DFT results

At the r2SCAN level, GeRuSc (P-62m) shows a density of 7.51 g/cm³, an energy above competing phases of -119 meV/atom, a cohesive energy of 5.58 eV/atom and a states at Fermi level of 0.28 per eV per atom.
According to B3LYP, Ba<sub>7</sub>LuO<sub>32</sub>W<sub>8</sub> (I-4) has a formation energy of -2.87 eV/atom.
At the BEEF-vdW, on RPBE's structures level, the (111) facet of GaGeMn (P4/nmm) shows an adsorption energy of O by BEEF-vdW of -0.64 eV, an adsorption energy of N by BEEF-vdW of -0.05 eV and an adsorption energy of N less that of O by BEEF-vdW of 0.59 eV.
At the G0W0@r²SCAN (with r²SCAN's spin-orbit coupling added) level, CuAu-ordered GaSb<sub>0.5</sub>As<sub>0.5</sub> shows a calculated least direct gap by G0W0 with spin-orbit coupling of 0.51 eV and a calculated excess of the least direct gap over the band gap by G0W0 with spin-orbit coupling of 0.00 eV.
At the r²SCAN+rVV10 level, MoPb<sub>4</sub>Sn<sub>11</sub>Te<sub>16</sub> (I4/mmm) shows a density of 6.96 g/cm³ and a cohesive energy of 3.27 eV/atom.
According to r2SCAN, Ge<sub>24</sub>Hf<sub>24</sub>N (Pm) (NSP calculation) has a formation energy of -0.67 eV/atom.
At the r2SCAN level, BrMoS (F-43m) shows an electronic permittivity by r2SCAN of 7.72.
At the r²SCAN+U level, Cr<sub>2</sub>F<sub>2</sub>Li<sub>3</sub>O<sub>8</sub>P<sub>2</sub> (P-1) shows a shear modulus of 54 GPa and a Young's modulus of 134 GPa.
At the r2SCAN level, a neutral holmium monovacancy in GaHoPt (Pnma) (remark: 4f moments left out) shows a change of the net moment by a vacancy of 0.00 μB.
At the r2SCAN level, GaPd<sub>6</sub>Pt<sub>3</sub> (P2<sub>1</sub>/m) shows a bulk modulus of 205 GPa.
According to r2SCAN, the (101) facet of AgGaS<sub>4</sub>Zn<sub>2</sub> (I-42m) has a surface energy of 0.56 J/m2.
According to r2SCAN, Ta<sub>5</sub>Ti (P2<sub>1</sub>/m) (remark: the magnetic order is undecided) has a net magnetic moment of 0.00 μB/atom.
At the r2SCAN level, SiSr<sub>2</sub>Zn (Amm2) shows a formation energy of -0.38 eV/atom.
At the r2SCAN level, InZn<sub>4</sub>Tb<sub>5</sub>(110) surface (P4/mmm, no. 123) shows a surface energy of 1.10 J/m2.
According to derived from HSE06, and from the study of doping limits (r²SCAN+rVV10, against HSE06's band edges), ordered Mg<sub>0.2</sub>Zn<sub>0.8</sub>Te (I-4) has a span between the two doping limits of 2.24 eV.
At the r2SCAN level, CoLa<sub>6</sub>Sn<sub>2</sub> (Amm2) shows a bulk modulus of 45 GPa.
According to r²SCAN, against HSE06's band edges, a zinc atom occupying a silicon lattice site in monoclinic Cu<sub>2</sub>S<sub>3</sub>Si has a defect's acceptor level, above the valence-band top of 0.17 eV and a defect's deepest level, from the nearer band edge of 0.58 eV.
At the r2SCAN level, the (010) facet of Bi<sub>8</sub>La<sub>10</sub>O<sub>27</sub> (P1) (remark: may be polar) shows a surface energy of 0.33 J/m2.
At the r2SCAN level, the (001) surface of NaMn2N3 (Cmc21) (remark: on the N side of (001), O next to Na, H to N) shows a barrier to splitting gaseous H2O in r2SCAN of 0.54 eV.
At the r2SCAN level, Fe<sub>4</sub>GaMn (P3m1) shows a volume of 12.2 Å³/atom.
According to r2SCAN, a neutral tin monovacancy in MgRuSn<sub>2</sub> (Cmcm) has a change of the net moment by a vacancy of -0.59 μB.
At the r²SCAN+rVV10 level, CaSe<sub>4</sub>Tb<sub>2</sub> (Pnma) shows a shear modulus of 28 GPa and a Young's modulus of 74 GPa.
According to r²SCAN+rVV10, a neutral zinc monovacancy in CdO<sub>3</sub>Zn<sub>2</sub> (Cmc2<sub>1</sub>) (Zn-rich growth conditions) has a formation energy of 6.28 eV.
According to r2SCAN, CoIr<sub>2</sub>Te<sub>6</sub> (C2/m) has a volume of 23.6 Å³/atom.